First-principles data

formula; symmetry; case; theory; remark; result
Hf3ZrMo2N6; P-6m2; -; r2SCAN; doubtful; "resistivity from phonons at 300 K (in the basal plane) 194.2 μΩ cm; resistivity from phonons at 300 K (along c) 218.7 μΩ cm; electron-phonon coupling constant λ 1.623; electrons' mean free path at 300 K 1.284 nm"
MgY2Te4; R-3m; keeping the MgBi2Te4 lattice; DD-RSH-CAM; -; calculated band gap 1.95 eV